Computed values

C8H20N10Ni [P2_1/c, monoclinic] by r2SCAN + SOC -> r²SCAN bandgap including SOC 2.58 eV
C18H4F10N2O [P1] by r2SCAN + SOC -> r²SCAN bandgap including SOC 1.84 eV